Calculated properties

Compound, Symmetry, System, Method, Remark, Result, experimental value
GdPd2Cu3, #44, -, r2SCAN meta-GGA, the magnetic order is undecided, largest atomic moment 7.04 μB; magnetisation 0.00 T; size of the spin polarisation at Fermi level 0.0 %; lead of parallel spins over the best other order 0.0 meV per magnetic atom, -
Ta6Be2B10H, #189, non-spin-polarized, r2SCAN meta-GGA, -, formation energy -0.60 eV per atom, -
TmAgO2, R-3m, -, r2SCAN meta-GGA, -, mean surface energy of the equilibrium shape 0.93 J/m²; share of the equilibrium shape on its main form of face 75 %; flatness of the equilibrium shape 1; elongation of the equilibrium shape 1.34; sphericity of the equilibrium shape 0.86; formation energy of a 5 nm particle -2.445 eV per atom, -
ThPtGe, F-43m, -, HSE06 hybrid DFT, -, calculated least direct gap 0.95 eV, -
ThTe2, #176, (10-10) surface plane, r2SCAN+rVV10, -, ionization potential 5.76 eV, -
BiCl3, #63, -, HSE06+D3, -, calculated least direct gap 3.93 eV; density 5.37 g/cm³, BiCl3 (Pna21): density = 4.75 g/cm³ (given as specific gravity)
CaLaNi4, #216, -, r2SCAN+rVV10, -, density 7.45 g/cm³; energy above competing phases 2 meV/atom; cohesive energy 4.55 eV/atom; states at Fermi level 0.94 per eV per atom, -
LaCuSi, #194, -, DFT (PBEsol), -, density 6.16 g/cm³; states at Fermi level 0.38 per eV per atom, -
PCl5, P4/n, -, HSE06+D3, -, calculated band gap 3.32 eV, -
Ba2OI2, #72, -, r2SCAN+rVV10, -, net magnetic moment 0.00 μB per atom, -
"20 nm of Si with 7.5×10²⁰ cm⁻³ P on 1×10¹⁸ cm⁻³ B, after 0.0047 s at 1250 °C with 0.68 times the interstitials", -, -, r2SCAN solubility by mass action in a pair-diffusion simulation, -, active dopant at the surface 33.0 10¹⁹ cm⁻³, -
Pt/Ir/Ru(0001) under −1% strain at 150 °C, -, -, PBE, -, d-band centre -2.63 eV; lowest exchange energy with the second layer 0.59 eV; CO adsorption energy -1.24 eV; M-CO stretch of atop CO 500 cm⁻¹, -
Rh6BeSn5B, P-62m, -, r2SCAN meta-GGA, -, net magnetic moment 0.00 μB per atom, -
"WC on 2.3 nm HfO2 and 0.7 nm SiO2, oxygen plane with 3 N", -, -, PBEsol interface line-up with HSE06 oxide band edges, -, effective work function 4.33 eV, -
Ni3Ga7, #229, -, r2SCAN+rVV10, -, density 7.62 g/cm³; cohesive energy 3.91 eV/atom; states at Fermi level 0.21 per eV per atom, -
"Cu on Pd(100) (strain −2%, substrate temperature 284 K, deposition rate 0.001 ML/s)", -, -, DFT (PBE), -, terrace barrier 0.634 eV; descent barrier 0.487 eV, -